First-principles data

According to GGA-PBE, ordered Ta0.5Nb0.5C [P4/mmm, No. 123] has a heat of formation of -0.64 eV atom⁻¹.
According to GGA-PBE, SrCo6Si6 (strontium cobalt silicide) [Ibam, No. 72] has a heat of formation of -0.49 eV atom⁻¹.